Computed values

MgZnO2 (space group Pmc21), Pd on Mg's site, an ordered alloy by HSE06 => shortest Pd–O bond length, q = -1 2.09 angstrom, Pd displacement from the ideal lattice site, charge state -1 0.55 angstrom